hydroxylated α-cristobalite SiO2(101) (4.9 OH/nm², single silanols), etch step (*O)SiF3 + CH3F(g) → *OCH3 + SiF4(g) (CH3F breaking the last Si-O back bond; once the site has reacted with 2 HF), 1.63 nm² slab model; r2SCAN+rVV10 (remark: this method missed its lab check on barriers; a higher saddle may lie on the way; the saddle covers only a later part of the step); forward barrier from the adsorbed state 2.48 eV; relative TS energy (separated reactants = 0) 2.07 eV
amorphous HfO2 with 6.7 OH per nm², reaction O-H* + WCl5 → O-WCl4* + HCl, 1.19 nm² cell; rev-vdW-DF2//r2SCAN+rVV10 (remark: r2SCAN+rVV10 missed its lab check on barriers; a higher saddle may lie on the way; includes a rearrangement of the surface; one patch of a glass that a learned potential made; other bonds change too; the saddle may be that of another motion); activation energy Ea referenced to the adsorbed state 0.80 eV
Si(111) with a monolayer of H (one on each outermost Si atom), etch step (*Si)GeBr3 + HF(g) + H2O(g) → *SiH + GeBr3F(g) + H2O(g) (HF breaking the last Ge-Si back bond, with H2O as the proton's relay), 1.15 nm² slab model; rev-vdW-DF2//r2SCAN+rVV10 (remark: r2SCAN+rVV10 missed its lab check on barriers); forward barrier from the adsorbed state 2.60 eV; relative TS energy (separated reactants = 0) 1.80 eV; ΔE‡_rev (adsorbed products → TS) 1.90 eV
O-terminated TiN(111) with 1 ML O on the sites of the next N layer and H on 1/3 of the O atoms, reaction O-H* + Ru(chd)(CO)3 → O-Ru(CO)3(chd·H)* (Ru(chd)(CO)3 = tricarbonyl(1,3-cyclohexadiene)ruthenium), slab cell with a surface area of 0.93 nm²; RPBE//r2SCAN+rVV10 (remark: r2SCAN+rVV10 missed its lab check on barriers); activation energy Ea referenced to the adsorbed state 2.77 eV; ETS − E(separated reactants) 3.02 eV
non-crystalline Si3N4 with 4.3 surface NH2 and 4.3 surface NH per square nanometer, reaction N-H* + SiMe2(nOct)(NMe2) → N-SiMe2(nOct)* + HNMe2 (SiMe2(nOct)(NMe2) = (dimethylamino)dimethyl(octyl)silane), slab cell with a surface area of 2.33 nm²; ωB97M-V//r2SCAN+rVV10 (remark: r2SCAN+rVV10 missed its lab check on barriers; its edge-sharing tetrahedra may be unusually reactive; one patch of a glass that a learned potential made; the slab has a lower form); activation energy Ea referenced to the adsorbed state 1.56 eV; ETS − E(separated reactants) 0.34 eV
clean Ge(111)-2×2 with adatoms, reaction AsH3(g) → AsH2* + H* (dissociative adsorption; AsH2 goes to the Ge adatom and H to the Ge rest atom) at an adatom and the nearest rest atom (bare Ge and bare Ge), 1.66 nm² cell; HSE06-D3(BJ)//r2SCAN+rVV10 (remark: r2SCAN+rVV10 missed its lab check on barriers); Ea (relative to the adsorbed state) 0.39 eV; saddle-point energy relative to the separated reactants -0.01 eV; reverse activation barrier Ea(rev) 1.26 eV; overall energy barrier (largest rise from any state to a later one) 0.39 eV
bare (10-10) face of ruthenium, reaction SiMe3(NMe2) → SiMe3* + NMe2* (SiMe3(NMe2) = (dimethylamino)trimethylsilane), slab cell with a surface area of 0.92 nm²; optB88-vdW//r2SCAN+rVV10 (remark: r2SCAN+rVV10 missed its lab check on barriers; its electronic state is in doubt; r2SCAN+rVV10's magnetism here may be an artefact); activation energy Ea referenced to the adsorbed state 1.20 eV; ETS − E(separated reactants) -0.43 eV
W(110) surface, no adsorbates or surface termination groups, reaction Cl* + SiMe3* → SiMe3Cl (ligand's removal by a reducing agent's fragment; following SiMe3Cl → SiMe3* + Cl*; the grafted Si is bonded to three W of the surface), lateral cell area of 1.13 nm²; r2SCAN+rVV10 (remark: not checked against measurements; a higher saddle may lie on the way); activation energy 2.28 eV; ΔE‡_rev (adsorbed products) 0.37 eV; ΔE‡_overall, largest rise from any state to a subsequent one, desorption step included 2.62 eV
fluorinated wurtzite ZnO(10-10), with 11.9 F per nm², ligand transfer F* + SiCl3(CH3) → Cl* + SiFCl2(CH3), which hands Cl to a top Zn atom (originally bonded to 4 F and 1 O), 1.34 nm² cell; RPBE//r2SCAN+rVV10 (remark: r2SCAN+rVV10 missed its lab check on barriers; the surface is metastable, as it has a lower form); activation energy Ea, referenced to the adsorbed state 0.82 eV; transition-state energy vs. reactants at infinite separation 1.23 eV; barrier for the reverse step, starting from the adsorbed products 0.81 eV; max_(i<j) (Ej − Ei) along the reaction path, including desorption 1.23 eV
clean AlN(10-10), etch step CH2F2(g) → CH2 (on 1 N) + 2 F (each on 1 Al) (CH2F2 breaking its C-F bond), 0.93 nm² slab model; rev-vdW-DF2//r2SCAN+rVV10 (remark: not checked against measurements); forward barrier from the adsorbed state 0.75 eV; relative TS energy (separated reactants = 0) -0.08 eV; backward barrier 5.26 eV
bare InN(10-10) surface, reaction Mg(C5H5)2(g) → MgC5H5* + C5H5* (dissociative adsorption; MgC5H5 goes to the N atom and C5H5 to the In atom) at two bonded surface atoms (bare In and bare N), lateral cell area of 1.61 nm²; HSE06-D3(BJ)//r2SCAN+rVV10 (remark: r2SCAN+rVV10 missed its lab check on barriers; a higher saddle may lie on the way; the saddle covers only a later part of the step; the saddle may be that of another motion); barrier height with respect to an intermediate 0.90 eV; saddle-point energy relative to the separated reactants -2.80 eV; reverse activation barrier with an intermediate as starting state 0.12 eV
clean Ge(001)-(2×1), reaction BH3(g) → BH2* + H* (dissociative adsorption; BH2 goes to the B atom and H to the Ge atom) at the two atoms of one dimer (bare Ge and bare B), lateral cell area of 2.56 nm²; rev-vdW-DF2//r2SCAN+rVV10 (remark: r2SCAN+rVV10 missed its lab check on barriers; a higher saddle may lie on the way; a lower path may exist; the saddle covers only a later part of the step); Ea (relative to the adsorbed state) 0.62 eV; saddle-point energy relative to the separated reactants -1.27 eV; reverse activation barrier Ea(rev) 0.13 eV
Si0.5Ge0.5(100)-(2×1):H (one H per dimer atom), etch step (*GeH)(*Si)2SiH + H2O(g) → (*Si)2SiH(OH) + *GeH2 (H2O breaking the Si-Ge dimer bond), central Si, starting bonds to H/Si/Si/Ge = 1.49/2.35/2.36/2.46 Å, dissociation of the 2.46 Å bond, 1.22 nm² per cell; r2SCAN+rVV10 (remark: this method missed its lab check on barriers; one random arrangement of the alloy); forward barrier from the adsorbed state 1.14 eV; relative TS energy (separated reactants = 0) 0.93 eV; backward barrier 1.66 eV; overall energy barrier (largest rise from any state to a later one) 1.14 eV